DFT results

compound	symmetry	method	result
MgSiS3	C2/c	TASK	hole effective mass (harmonic mean over directions) 1.174 mₑ
CaAuAs	P4/nmm	DFT-r2SCAN	V/N 21.9 A^3/atom